Simulation summary

| Crystal | Symmetry | System | Functional | Remark | Result |
|---|---|---|---|---|---|
| Ba2ScO4 | I4/mmm | (100) surface, 4.1 Å film | r2SCAN | - | avg. NN distance r_NN 2.215 Å; extent of the slab's atomic coordinates along the surface normal 2.622 Å; minimum distance between any two atoms 1.998 Å |
| AlB3P4 | R3m | neutral B vacancy (site 1 of 3), 32-atom cell, from the pure elements | PBEsol | - | E_f 2.7 eV |
| Mg4Pd3 | R-3, No. 148 | Pd_Mg⁰ (next to 7 Mg and 7 Pd), 28-atom supercell | r2SCAN | - | density of states within about 0.4 eV of the Fermi energy 0.377 states/eV per atom |
| Ni2O7Sc2 | Fd-3m, No. 227 | Pt_Ni, on 1 of 8 sublattice sites | optB88-vdW | doubtful: it includes the strain energy of another functional's geometry | ΔE_sub 0.7 eV |
| Hf3Se10Zr2 | - | freestanding sheet | HSEsol | - | ionisation energy 6.0 eV |
| Nb8Au | I4/mmm | (100) surface, 4.8 Å film | r2SCAN+SOC | - | density of states within about 0.2 eV of the Fermi energy 0.814 states/eV per atom |
| Ta3VS10 | Pm | - | PET-MAD-S 1.6+D3(BJ) (machine-learned potential) | - | volume 27 A^3/atom |
| FeIr3 | P4/mmm, No. 123 | - | r2SCAN | - | density of states within about 0.4 eV of the Fermi energy 0.913 states/eV per atom; maximum local spin moment 3.212 Bohr magnetons |